* amorphous HfSiO4/Ga3Hf interface: r²SCAN (remark: a learned potential made the glass; this method failed a lab check: effective work function on HfO₂) effective work function (EWF) 4.130 eV
* P-3m1 SnS2(0001) deposited on R-3m Al4C3(0001): r2SCAN+rVV10 W_sep 0.47 J/m², minimum interfacial distance 2.59 Å, interfacial dipole energy 1.56 eV
* Cmcm Hf3AlN(021) deposited on I-42d MgSiAs2(101): r2SCAN+rVV10 minimum interfacial distance 2.41 Å, interfacial dipole energy 0.57 eV
* Ta2Ni/AlGaAs2(001) Schottky junction: r2SCAN with HSE06 band edges (remark: this method failed its lab check) electron barrier height 0.95 eV, hole barrier height 0.79 eV
* Pm-3m TiRu(110) deposited on P3221 SiO2(10-10): r2SCAN+rVV10 minimum interfacial distance 1.94 Å
* Pm-3m Ti3AlC(111) deposited on Immm CsS(010): r2SCAN+rVV10 minimum interfacial distance 2.39 Å, interfacial dipole energy 1.73 eV
* fluorine on an interstitial interface site of a NiGe(101) film on Ge(111), incorporated dose: 1.79x10^14 at/cm2: r²SCAN (remark: another sort of site lies lower; an idealized interface; this method failed its lab check) ΔE (interstitial in Ge bulk minus main interface site) 1.64 eV, interstitial site energy at the interface, referenced to the main interface site 0.00 eV, energy on the Ge site in the first atomic layer of NiGe relative to the main interface site 0.15 eV, E_rel (Ge site, NiGe interior, main interface site = 0) 2.42 eV, energy of an interstitial in bulk NiGe relative to the main interface site 2.78 eV, E_rel (Ni site, NiGe interior, main interface site = 0) 2.39 eV
* Pm-3m SrMg(100) deposited on P4/nmm ZrSiSe(001): r2SCAN+rVV10 W_sep 1.26 J/m², minimum interfacial distance 3.00 Å, work function of SrMg minus that of ZrSiSe -2.18 eV
* monolayer SnS2 on ZrSiSe: r2SCAN+rVV10 unrelaxed work of separation W_sep 0.249 J/m², interfacial spacing 3.345 Å, work function Φ of the contact 4.905 eV, vacuum level change (sheet-covered minus bare surface) 0.330 eV
* amorphous HfO2/crystalline TaVN2 interface, with 2 interfacial O atoms per nm²: r²SCAN (remark: a learned potential made the glass; this method failed its lab check) effective work function (EWF) 4.321 eV
* C2/c Cu6Sn5(110)/R-3m Ca2PI(10-11) stack: r2SCAN+rVV10 with HSE06 band edges (remark: this method failed a lab check: a barrier's change between two metals on one substrate) electron barrier height 1.08 eV, hole barrier height 1.24 eV
* Fm-3m K2PtCl6(110) with a Fm-3m SrCl2(110) overlayer: r2SCAN+rVV10 with HSE06 band edges valence-band edge of SrCl2 above that of K2PtCl6 0.97 eV, conduction-band edge of SrCl2 above that of K2PtCl6 4.69 eV